First-principles data

r2SCAN run on Ba3SrAu3 intermetallic (space group No. 11) finished: Fermi-level density of states = 0.65 per eV per atom
r2SCAN run on lanthanum gold germanide LaAu2Ge2 (space group No. 129) finished: Fermi-level density of states = 0.31 per eV per atom